Crystal & Space group & Method & Result \\
\hline
LuCuO2 & P63/mmc & hybrid DFT (HSE06) & computed least direct gap 4.13 eV; computed band gap with spin-orbit coupling 3.88 eV \\
YbGeBr$_{4}$ & P2/m, No. 10 & hybrid DFT (HSE06) & computed least direct gap 1.98 eV; computed band gap with spin-orbit coupling 1.38 eV; computed least direct gap with spin-orbit coupling 1.38 eV \\